Al3InSe4 in Pm-3m, No. 221 (under uniaxial strain of -0.8% in the [110] direction) was studied in WC, where its calculated bandgap equals 0.00 eV.

Within WC, CaAuO2 in C2/m, No. 12 is found to have a calculated bandgap of 1.28 eV.